Simulation summary

According to ωB97X-D3(BJ), gaseous SiF3(OAc)⁻ (doublet, anion of: (acetato)trifluorosilane) has a smallest F–Si–O bond angle of 92 degrees, a widest F–Si–O angle of 167 degrees and a ∠O–Si–O of 75 degrees.
At the ωB97X-D3(BJ) level, gaseous SiF3(hfac) (name: trifluoro(hexafluoroacetylacetonato)silane) shows a smallest F–Si–O bond angle of 75 degrees, a widest F–Si–O angle of 179 degrees and a ∠O–Si–O of 81 degrees.